Relaxed structures from a DFT study of the etch step (*Si)(*SiH)2Si(OH) + H2O(g) + NH3(g) → (*SiH)2Si(OH)2 + *SiH + NH3(g) (H2O breaking the Si-Si back bond, with NH3 as the proton's relay) on Si(110), with one H on each top Si atom

They can include metastable forms, forms that only their symmetry keeps from distorting, and reference structures, such as a clean host or a free molecule. Many lattices were held, and may come from another functional. Learned potentials proposed many of the starting structures, and made any amorphous part.

A slab (29 H, 1 N, 2 O and 60 Si atoms), relaxed in r2SCAN+rVV10 with the first 24 atoms held:
92
Lattice="11.531 0 0 0 10.8715 0 0 0 27.5" pbc="T T F"
H 0 0.874 6
H 3.844 0.874 6
H 7.687 0.874 6
H 1.922 3.203 6
H 5.766 3.203 6
H 9.609 3.203 6
H 0 6.309 6
H 3.844 6.309 6
H 7.687 6.309 6
H 1.922 8.639 6
H 5.766 8.639 6
H 9.609 8.639 6
Si 0 0 7.214
Si 3.844 0 7.214
Si 7.687 0 7.214
Si 1.922 4.077 7.214
Si 5.766 4.077 7.214
Si 9.609 4.077 7.214
Si 0 5.436 7.214
Si 3.844 5.436 7.214
Si 7.687 5.436 7.214
Si 1.922 9.513 7.214
Si 5.766 9.513 7.214
Si 9.609 9.513 7.214
Si 0 1.367 9.122
Si 3.851 1.36 9.118
Si 7.68 1.36 9.118
Si 1.929 2.717 9.125
Si 5.766 2.729 9.145
Si 9.602 2.717 9.125
Si 0 6.8 9.12
Si 3.847 6.791 9.136
Si 7.684 6.791 9.136
Si 5.766 8.149 9.123
Si 1.924 8.152 9.124
Si 9.607 8.152 9.124
Si 0 0.01 11.039
Si 3.844 0.004 11.034
Si 7.687 0.004 11.034
Si 1.932 4.089 11.033
Si 9.6 4.089 11.033
Si 0 5.422 11.019
Si 1.918 9.517 11.035
Si 5.766 9.521 11.031
Si 9.613 9.517 11.036
Si 5.766 4.034 11.112
Si 3.871 5.425 11.055
Si 7.66 5.425 11.055
Si 0 1.4 12.941
Si 3.91 1.432 12.895
Si 7.622 1.432 12.894
Si 1.951 2.724 12.939
Si 9.581 2.724 12.938
Si 1.907 8.115 12.924
Si 9.623 8.114 12.923
Si 0 6.742 12.951
Si 3.854 6.792 12.972
Si 7.677 6.791 12.973
Si 5.765 8.163 12.956
Si 5.766 2.877 13.17
Si 3.756 10.87 14.736
Si 7.775 10.869 14.735
Si 0 0.008 14.819
Si 1.882 9.494 14.804
Si 9.649 9.493 14.803
Si 5.766 9.647 14.787
Si 1.972 4.063 14.867
Si 9.559 4.062 14.867
Si 0 5.365 14.866
Si 3.709 5.657 15.032
Si 7.821 5.655 15.033
H 5.769 2.544 15.385
H 3.057 6.691 15.908
H 8.473 6.689 15.909
H 3.638 0.795 16.003
H 7.896 0.793 16.002
H -0.001 0.829 16.07
H 1.971 3.178 16.077
H 9.561 3.177 16.076
H 0 6.248 16.073
H 1.905 8.711 16.075
H 9.626 8.711 16.074
H 5.766 8.954 16.11
H 5.761 1.073 16.248
Si 5.764 5.543 16.235
N 5.77 2.087 16.362
H 4.952 2.422 16.867
H 6.599 2.405 16.86
H 5.766 7.714 16.896
O 5.766 6.825 17.279
O 5.76 4.359 17.426
H 5.756 4.807 18.281

A slab (29 H, 1 N, 2 O and 60 Si atoms), relaxed in r2SCAN+rVV10 with the first 24 atoms held:
92
Lattice="11.531 0 0 0 10.8715 0 0 0 27.5" pbc="T T F"
H 0 0.874 6
H 3.844 0.874 6
H 7.687 0.874 6
H 1.922 3.203 6
H 5.766 3.203 6
H 9.609 3.203 6
H 0 6.309 6
H 3.844 6.309 6
H 7.687 6.309 6
H 1.922 8.639 6
H 5.766 8.639 6
H 9.609 8.639 6
Si 0 0 7.214
Si 3.844 0 7.214
Si 7.687 0 7.214
Si 1.922 4.077 7.214
Si 5.766 4.077 7.214
Si 9.609 4.077 7.214
Si 0 5.436 7.214
Si 3.844 5.436 7.214
Si 7.687 5.436 7.214
Si 1.922 9.513 7.214
Si 5.766 9.513 7.214
Si 9.609 9.513 7.214
Si 0 1.361 9.127
Si 3.84 1.359 9.123
Si 7.691 1.359 9.123
Si 1.921 2.72 9.128
Si 5.765 2.711 9.112
Si 9.61 2.72 9.128
Si 0 6.792 9.128
Si 3.842 6.796 9.131
Si 7.689 6.796 9.131
Si 5.766 8.15 9.122
Si 1.919 8.153 9.128
Si 9.612 8.153 9.128
Si 0 0.009 11.05
Si 1.925 4.08 11.046
Si 5.765 4.078 11.014
Si 9.606 4.08 11.046
Si 0 5.434 11.048
Si 1.915 9.51 11.047
Si 5.765 9.513 11.033
Si 9.616 9.51 11.047
Si 3.84 10.863 11.033
Si 7.691 10.863 11.033
Si 3.847 5.436 11.052
Si 7.684 5.436 11.051
Si 5.765 2.675 12.885
Si 3.839 1.34 12.953
Si 7.692 1.341 12.953
Si 0 1.387 12.961
Si 1.939 2.725 12.966
Si 9.593 2.725 12.966
Si 0 6.784 12.973
Si 3.859 6.794 12.973
Si 7.672 6.793 12.973
Si 1.924 8.144 12.963
Si 9.607 8.144 12.963
Si 5.766 8.17 12.958
H 5.764 3.578 14.075
Si 0 0.009 14.853
Si 1.955 4.082 14.881
Si 9.577 4.082 14.882
Si 0.001 5.392 14.869
Si 1.91 9.529 14.863
Si 5.765 9.519 14.884
Si 9.62 9.528 14.863
Si 3.84 10.857 14.871
Si 7.691 10.857 14.871
Si 3.741 5.612 15.007
Si 7.789 5.611 15.007
H 3.231 6.659 15.954
H 8.296 6.659 15.954
H 3.812 0.897 16.054
H 7.72 0.895 16.056
H 11.529 0.865 16.08
H 1.941 3.203 16.09
H 9.591 3.203 16.091
Si 5.765 4.983 16.092
H 0.001 6.263 16.084
H 5.767 8.594 16.058
H 1.879 8.69 16.099
H 9.65 8.691 16.099
O 5.762 3.397 16.56
H 5.776 3.296 17.518
O 5.767 5.78 17.544
H 5.773 6.742 17.531
H 6.554 0.55 17.925
H 4.927 0.564 17.96
N 5.742 0.019 18.222
H 5.764 10.848 19.234

A slab (29 H, 1 N, 2 O and 60 Si atoms), relaxed in r2SCAN+rVV10 with the first 24 atoms held:
92
Lattice="11.531 0 0 0 10.8715 0 0 0 27.5" pbc="T T F"
H 0 0.874 6
H 3.844 0.874 6
H 7.687 0.874 6
H 1.922 3.203 6
H 5.766 3.203 6
H 9.609 3.203 6
H 0 6.309 6
H 3.844 6.309 6
H 7.687 6.309 6
H 1.922 8.639 6
H 5.766 8.639 6
H 9.609 8.639 6
Si 0 0 7.214
Si 3.844 0 7.214
Si 7.687 0 7.214
Si 1.922 4.077 7.214
Si 5.766 4.077 7.214
Si 9.609 4.077 7.214
Si 0 5.436 7.214
Si 3.844 5.436 7.214
Si 7.687 5.436 7.214
Si 1.922 9.513 7.214
Si 5.766 9.513 7.214
Si 9.609 9.513 7.214
Si 0 1.36 9.126
Si 3.845 1.359 9.125
Si 7.688 1.359 9.125
Si 1.923 2.717 9.126
Si 5.766 2.717 9.125
Si 9.609 2.717 9.125
Si 0.001 6.796 9.125
Si 3.844 6.797 9.125
Si 7.687 6.796 9.126
Si 1.922 8.154 9.125
Si 5.766 8.153 9.126
Si 9.61 8.153 9.125
Si 0 -0.001 11.044
Si 3.845 0 11.043
Si 7.689 0 11.042
Si 1.923 4.078 11.043
Si 5.764 4.08 11.042
Si 9.609 4.078 11.041
Si 0 5.433 11.039
Si 3.844 5.437 11.041
Si 7.685 5.435 11.043
Si 1.922 9.513 11.042
Si 5.767 9.514 11.045
Si 9.61 9.511 11.043
Si 0.001 1.362 12.96
Si 3.849 1.367 12.955
Si 7.685 1.369 12.952
Si 1.923 2.72 12.962
Si 5.766 2.732 12.968
Si 9.611 2.722 12.96
Si 0.001 6.787 12.959
Si 3.847 6.793 12.96
Si 7.684 6.787 12.966
Si 1.921 8.145 12.953
Si 9.61 8.142 12.956
Si 5.767 8.154 12.965
Si 1.928 4.088 14.87
Si 5.764 4.059 14.914
Si 9.611 4.08 14.875
Si 0.001 5.421 14.868
Si 3.853 5.426 14.87
Si 7.684 5.417 14.878
Si 1.919 9.512 14.858
Si 5.768 9.536 14.868
Si 9.61 9.514 14.857
Si 0 10.857 14.863
Si 3.833 10.862 14.856
Si 7.699 10.869 14.856
H 0 0.848 16.085
H 3.795 0.861 16.071
H 7.733 0.864 16.072
H 1.924 3.214 16.083
H 9.619 3.202 16.083
H 0.001 6.299 16.079
H 3.833 6.307 16.08
H 7.7 6.3 16.087
H 1.926 8.647 16.078
H 5.773 8.672 16.092
H 9.604 8.652 16.08
O 5.71 3.069 16.232
H 6.436 3.139 16.905
H 5.434 0.98 17.517
H 6.417 10.664 18.049
O 7.532 2.891 18.151
N 5.964 0.657 18.325
H 7.056 2.055 18.416
H 7.456 3.492 18.898
H 5.291 0.423 19.047

A slab (29 H, 1 N, 2 O and 60 Si atoms), relaxed in r2SCAN+rVV10 with the first 24 atoms held:
92
Lattice="11.531 0 0 0 10.8715 0 0 0 27.5" pbc="T T F"
H 0 0.874 6
H 3.844 0.874 6
H 7.687 0.874 6
H 1.922 3.203 6
H 5.766 3.203 6
H 9.609 3.203 6
H 0 6.309 6
H 3.844 6.309 6
H 7.687 6.309 6
H 1.922 8.639 6
H 5.766 8.639 6
H 9.609 8.639 6
Si 0 0 7.214
Si 3.844 0 7.214
Si 7.687 0 7.214
Si 1.922 4.077 7.214
Si 5.766 4.077 7.214
Si 9.609 4.077 7.214
Si 0 5.436 7.214
Si 3.844 5.436 7.214
Si 7.687 5.436 7.214
Si 1.922 9.513 7.214
Si 5.766 9.513 7.214
Si 9.609 9.513 7.214
Si 3.843 1.358 9.126
Si 7.689 1.358 9.128
Si 11.529 1.358 9.127
Si 1.921 2.715 9.126
Si 5.766 2.715 9.122
Si 9.609 2.717 9.125
Si 0 6.796 9.125
Si 3.843 6.799 9.124
Si 7.688 6.797 9.126
Si 1.92 8.155 9.127
Si 5.767 8.155 9.126
Si 9.61 8.154 9.127
Si 11.526 0.002 11.049
Si 1.921 4.078 11.04
Si 5.765 4.084 11.03
Si 9.61 4.078 11.04
Si 0 5.436 11.039
Si 3.841 5.437 11.037
Si 7.689 5.435 11.04
Si 1.917 9.515 11.045
Si 5.772 9.514 11.046
Si 9.608 9.506 11.05
Si 3.844 10.866 11.041
Si 7.693 0.003 11.05
Si 3.845 1.369 12.947
Si 5.77 2.725 12.946
Si 7.699 1.375 12.962
Si 11.521 1.372 12.962
Si 1.919 2.722 12.961
Si 9.611 2.753 12.977
Si 0.001 6.775 12.969
Si 3.843 6.799 12.953
Si 7.683 6.771 12.973
Si 1.915 8.149 12.959
Si 5.771 8.145 12.96
Si 9.609 8.133 12.963
Si 3.847 10.855 14.843
Si 1.922 4.09 14.869
Si 5.756 4.075 14.869
Si 9.619 4.09 14.925
Si 0.005 5.434 14.901
Si 3.843 5.433 14.859
Si 7.682 5.413 14.902
Si 1.917 9.522 14.867
Si 5.775 9.522 14.862
Si 9.613 9.511 14.864
Si 7.698 10.863 14.863
Si 11.528 10.865 14.865
H 9.628 3.116 16.05
H 7.698 0.845 16.091
H 3.851 0.856 16.069
H 11.524 0.853 16.089
H 1.948 3.208 16.077
H 3.847 6.302 16.076
H 7.628 6.326 16.083
H 0.064 6.356 16.068
H 1.928 8.662 16.089
H 5.764 8.663 16.085
H 9.61 8.651 16.089
O 5.778 3.104 16.236
H 5.111 2.406 16.263
H 7.193 3.114 17.734
O 9.795 5.198 17.784
H 9.453 6.074 17.98
H 9.086 4.568 18.071
H 8.476 2.369 18.419
N 7.92 3.218 18.44
H 7.461 3.246 19.344

A slab (29 H, 1 N, 2 O and 60 Si atoms), relaxed in r2SCAN+rVV10 with the first 24 atoms held:
92
Lattice="11.531 0 0 0 10.8715 0 0 0 27.5" pbc="T T F"
H 0 0.874 6
H 3.844 0.874 6
H 7.687 0.874 6
H 1.922 3.203 6
H 5.766 3.203 6
H 9.609 3.203 6
H 0 6.309 6
H 3.844 6.309 6
H 7.687 6.309 6
H 1.922 8.639 6
H 5.766 8.639 6
H 9.609 8.639 6
Si 0 0 7.214
Si 3.844 0 7.214
Si 7.687 0 7.214
Si 1.922 4.077 7.214
Si 5.766 4.077 7.214
Si 9.609 4.077 7.214
Si 0 5.436 7.214
Si 3.844 5.436 7.214
Si 7.687 5.436 7.214
Si 1.922 9.513 7.214
Si 5.766 9.513 7.214
Si 9.609 9.513 7.214
Si 3.843 1.358 9.125
Si 7.689 1.358 9.128
Si 11.529 1.358 9.127
Si 1.921 2.715 9.126
Si 5.766 2.715 9.122
Si 9.609 2.717 9.125
Si 0 6.796 9.124
Si 3.843 6.799 9.123
Si 7.688 6.797 9.126
Si 1.92 8.156 9.127
Si 5.767 8.155 9.126
Si 9.61 8.154 9.127
Si 11.526 0.002 11.049
Si 1.921 4.078 11.041
Si 5.765 4.083 11.031
Si 9.611 4.078 11.04
Si 0 5.435 11.039
Si 3.842 5.437 11.037
Si 7.689 5.434 11.039
Si 1.917 9.515 11.045
Si 5.772 9.514 11.046
Si 3.844 10.866 11.041
Si 7.692 0.003 11.05
Si 9.608 9.506 11.05
Si 3.845 1.369 12.947
Si 5.77 2.725 12.947
Si 7.699 1.376 12.963
Si 11.522 1.373 12.961
Si 1.919 2.722 12.961
Si 9.612 2.753 12.977
Si 0.002 6.774 12.968
Si 3.843 6.799 12.951
Si 7.683 6.771 12.972
Si 1.915 8.149 12.958
Si 5.771 8.146 12.96
Si 9.609 8.132 12.963
Si 3.847 10.855 14.841
Si 1.923 4.091 14.87
Si 5.758 4.076 14.871
Si 9.621 4.089 14.925
Si 0.005 5.435 14.9
Si 3.844 5.433 14.857
Si 7.684 5.412 14.902
Si 1.917 9.523 14.865
Si 5.775 9.522 14.862
Si 9.613 9.512 14.863
Si 7.698 10.864 14.862
Si 11.528 10.866 14.863
H 9.627 3.114 16.05
H 7.702 0.846 16.09
H 3.849 0.859 16.065
H 11.525 0.853 16.087
H 1.949 3.208 16.078
H 3.848 6.306 16.072
H 7.631 6.324 16.083
H 0.067 6.359 16.065
H 1.93 8.664 16.088
H 5.764 8.663 16.086
H 9.61 8.652 16.088
O 5.778 3.106 16.239
H 5.118 2.4 16.258
H 7.142 3.179 17.772
O 9.816 5.201 17.787
H 9.499 6.094 17.949
H 9.08 4.602 18.072
H 8.429 2.434 18.446
N 7.883 3.289 18.462
H 7.444 3.34 19.375

A slab (29 H, 1 N, 2 O and 60 Si atoms), relaxed in r2SCAN+rVV10 with the first 24 atoms held:
92
Lattice="11.531 0 0 0 10.8715 0 0 0 27.5" pbc="T T F"
H 0 0.874 6
H 3.844 0.874 6
H 7.687 0.874 6
H 1.922 3.203 6
H 5.766 3.203 6
H 9.609 3.203 6
H 0 6.309 6
H 3.844 6.309 6
H 7.687 6.309 6
H 1.922 8.639 6
H 5.766 8.639 6
H 9.609 8.639 6
Si 0 0 7.214
Si 3.844 0 7.214
Si 7.687 0 7.214
Si 1.922 4.077 7.214
Si 5.766 4.077 7.214
Si 9.609 4.077 7.214
Si 0 5.436 7.214
Si 3.844 5.436 7.214
Si 7.687 5.436 7.214
Si 1.922 9.513 7.214
Si 5.766 9.513 7.214
Si 9.609 9.513 7.214
Si 0 1.36 9.125
Si 3.844 1.36 9.126
Si 7.687 1.359 9.127
Si 1.923 2.717 9.125
Si 5.766 2.718 9.126
Si 9.609 2.717 9.126
Si 0 6.795 9.125
Si 3.845 6.796 9.126
Si 7.687 6.796 9.125
Si 1.922 8.152 9.125
Si 5.766 8.154 9.127
Si 9.61 8.153 9.125
Si 0 0 11.042
Si 3.843 0 11.044
Si 7.688 0.001 11.046
Si 1.923 4.078 11.041
Si 5.766 4.079 11.043
Si 9.608 4.076 11.044
Si -0.001 5.432 11.039
Si 3.845 5.436 11.042
Si 7.687 5.436 11.042
Si 1.921 9.513 11.04
Si 5.766 9.515 11.045
Si 9.609 9.514 11.04
Si 3.845 1.361 12.961
Si 7.688 1.358 12.966
Si 11.53 1.361 12.96
Si 1.922 2.717 12.957
Si 5.767 2.717 12.96
Si 9.607 2.719 12.964
Si 3.847 6.796 12.96
Si 7.685 6.797 12.957
Si 11.529 6.794 12.953
Si 1.92 8.146 12.951
Si 5.766 8.158 12.965
Si 9.609 8.152 12.954
Si 5.771 4.047 14.892
Si 1.921 4.097 14.856
Si 9.604 4.091 14.871
Si 3.858 5.419 14.864
Si 7.677 5.426 14.862
Si 11.526 5.429 14.861
Si 1.919 9.511 14.856
Si 5.77 9.527 14.875
Si 9.608 9.516 14.863
Si 0.001 10.856 14.862
Si 3.838 10.854 14.862
Si 7.694 10.867 14.88
H 3.811 0.843 16.084
H 0.011 0.853 16.08
H 7.713 0.858 16.096
H 1.899 3.218 16.069
H 9.614 3.222 16.087
H 0.002 6.303 16.075
H 3.84 6.292 16.083
H 7.684 6.302 16.077
H 1.916 8.64 16.072
H 9.618 8.642 16.076
H 5.761 8.655 16.09
O 5.778 3.03 16.187
H 5.821 3.494 17.065
H 3.527 2.294 17.682
H 5.386 5.224 18.411
O 5.598 4.293 18.527
N 3.377 2.697 18.604
H 2.422 3.039 18.622
H 4.728 3.832 18.69
H 3.435 1.936 19.272

A slab (26 H, 2 O and 60 Si atoms), relaxed in r2SCAN+rVV10 with the first 24 atoms held:
88
Lattice="11.531 0 0 0 10.8715 0 0 0 27.5" pbc="T T F"
H 0 0.874 6
H 3.844 0.874 6
H 7.687 0.874 6
H 1.922 3.203 6
H 5.766 3.203 6
H 9.609 3.203 6
H 0 6.309 6
H 3.844 6.309 6
H 7.687 6.309 6
H 1.922 8.639 6
H 5.766 8.639 6
H 9.609 8.639 6
Si 0 0 7.214
Si 3.844 0 7.214
Si 7.687 0 7.214
Si 1.922 4.077 7.214
Si 5.766 4.077 7.214
Si 9.609 4.077 7.214
Si 0 5.436 7.214
Si 3.844 5.436 7.214
Si 7.687 5.436 7.214
Si 1.922 9.513 7.214
Si 5.766 9.513 7.214
Si 9.609 9.513 7.214
Si 0 1.36 9.127
Si 3.84 1.359 9.123
Si 7.691 1.358 9.125
Si 1.921 2.72 9.127
Si 5.766 2.71 9.11
Si 9.61 2.72 9.128
Si 0 6.793 9.127
Si 3.842 6.796 9.131
Si 7.689 6.796 9.132
Si 5.766 8.15 9.123
Si 1.919 8.153 9.128
Si 9.612 8.154 9.127
Si -0.001 0.007 11.049
Si 1.923 4.084 11.042
Si 5.766 4.085 11.005
Si 9.608 4.083 11.044
Si 1.914 9.508 11.049
Si 5.767 9.507 11.039
Si 9.616 9.507 11.049
Si 3.84 10.857 11.03
Si 7.692 10.859 11.034
Si 0 5.441 11.05
Si 3.845 5.439 11.054
Si 7.687 5.439 11.055
Si 3.836 1.347 12.94
Si 7.697 1.343 12.95
Si 5.768 2.672 12.863
Si -0.001 1.386 12.958
Si 1.934 2.728 12.958
Si 9.595 2.728 12.961
Si 0.001 6.788 12.979
Si 3.856 6.79 12.982
Si 7.676 6.786 12.987
Si 1.927 8.15 12.972
Si 9.606 8.146 12.97
Si 5.768 8.158 12.963
H 5.763 3.573 14.054
Si -0.001 0.018 14.857
Si 1.947 4.079 14.877
Si 9.572 4.075 14.882
Si 11.523 5.389 14.871
Si 1.914 9.542 14.871
Si 5.771 9.52 14.872
Si 9.619 9.536 14.867
Si 3.851 10.864 14.856
Si 7.689 10.866 14.871
Si 3.724 5.618 15.022
Si 7.779 5.596 15.022
H 8.304 6.641 15.963
H 3.205 6.657 15.965
H 3.865 0.893 16.057
H 7.68 0.882 16.073
H 11.529 0.881 16.077
H 1.936 3.191 16.079
H 9.597 3.187 16.083
Si 5.741 4.979 16.094
H 0.001 6.258 16.088
H 5.759 8.643 16.082
H 1.894 8.705 16.106
H 9.648 8.696 16.101
H 5.208 2.759 16.204
O 5.787 3.413 16.606
O 5.684 5.94 17.432
H 6.449 5.948 18.014

A slab (26 H, 2 O and 60 Si atoms), relaxed in r2SCAN+rVV10 with the first 24 atoms held:
88
Lattice="11.531 0 0 0 10.8715 0 0 0 27.5" pbc="T T F"
H 0 0.874 6
H 3.844 0.874 6
H 7.687 0.874 6
H 1.922 3.203 6
H 5.766 3.203 6
H 9.609 3.203 6
H 0 6.309 6
H 3.844 6.309 6
H 7.687 6.309 6
H 1.922 8.639 6
H 5.766 8.639 6
H 9.609 8.639 6
Si 0 0 7.214
Si 3.844 0 7.214
Si 7.687 0 7.214
Si 1.922 4.077 7.214
Si 5.766 4.077 7.214
Si 9.609 4.077 7.214
Si 0 5.436 7.214
Si 3.844 5.436 7.214
Si 7.687 5.436 7.214
Si 1.922 9.513 7.214
Si 5.766 9.513 7.214
Si 9.609 9.513 7.214
Si 0 1.36 9.127
Si 3.84 1.357 9.125
Si 7.691 1.357 9.125
Si 1.921 2.719 9.128
Si 5.765 2.707 9.106
Si 9.61 2.719 9.128
Si 0 6.793 9.127
Si 3.841 6.797 9.13
Si 7.689 6.797 9.13
Si 1.919 8.155 9.128
Si 5.765 8.151 9.123
Si 9.612 8.155 9.127
Si 1.924 4.08 11.045
Si 5.765 4.077 11
Si 9.607 4.08 11.045
Si 0 5.436 11.048
Si 3.846 5.434 11.048
Si 7.684 5.434 11.048
Si 1.916 9.51 11.049
Si 5.766 9.512 11.038
Si 9.616 9.51 11.048
Si 3.84 10.864 11.04
Si 7.691 10.864 11.04
Si 0 0.008 11.051
Si 5.766 2.68 12.87
Si 3.838 1.348 12.959
Si 7.693 1.349 12.958
Si 0 1.386 12.963
Si 1.936 2.729 12.967
Si 9.596 2.729 12.966
Si 0 6.785 12.973
Si 3.856 6.785 12.975
Si 7.675 6.785 12.974
Si 1.925 8.143 12.964
Si 9.605 8.143 12.964
Si 5.765 8.155 12.956
H 5.764 3.617 14.031
Si 0 0.007 14.855
Si 1.95 4.083 14.885
Si 9.58 4.083 14.884
Si 0 5.397 14.871
Si 1.914 9.529 14.862
Si 5.766 9.523 14.862
Si 9.617 9.53 14.862
Si 3.842 10.862 14.875
Si 7.689 10.863 14.875
Si 3.747 5.6 15.008
Si 7.783 5.599 15.006
H 3.263 6.65 15.965
H 8.268 6.649 15.963
H 0 0.864 16.08
H 3.842 0.865 16.086
H 7.687 0.865 16.086
H 1.934 3.202 16.092
H 9.595 3.2 16.09
Si 5.765 4.908 16.063
H 11.53 6.271 16.084
H 5.766 8.637 16.073
H 1.885 8.687 16.095
H 9.646 8.689 16.096
O 5.757 3.3 16.43
H 5.79 3.119 17.375
O 5.769 5.619 17.56
H 5.793 6.58 17.597
